Computed values

| Compound | Case | Theory | Remark | EA (adiabatic) [eV] |
|---|---|---|---|---|
| gaseous HfF | name: hafnium monofluoride | PBE0-D3(BJ)//ωB97X-D3(BJ) | not checked against measurements; more diffuse functions might bind the anion more; the ion is at best metastable | 0.22 |